{"formula": "hexagonal YZn2Ga", "sg": "No. 194", "xc": "DFT (r2SCAN)", "bare plasma frequency ω_pl [eV]": 3.04, "rms Fermi velocity ⟨v_F²⟩^(1/2) [×10⁵ m/s]": 6.53, "ρ·λ [×10⁻¹⁶ Ω m²]": 36.9, "smallest principal plasma frequency [eV]": 2.95, "max. plasma freq. [eV]": 3.20, "electrical resistivity times electron mean free path (ρ·λ) for transport along the best axis [×10⁻¹⁶ Ω m²]": 34.6}
{"formula": "tetragonal La2CuIn", "sg": "No. 123", "xc": "DFT (r2SCAN)", "bare plasma frequency ω_pl [eV]": 4.02, "rms Fermi velocity ⟨v_F²⟩^(1/2) [×10⁵ m/s]": 4.63, "ρ·λ [×10⁻¹⁶ Ω m²]": 16.5, "smallest principal plasma frequency [eV]": 3.94, "max. plasma freq. [eV]": 4.18, "electrical resistivity times electron mean free path (ρ·λ) for transport along the best axis [×10⁻¹⁶ Ω m²]": 16.2}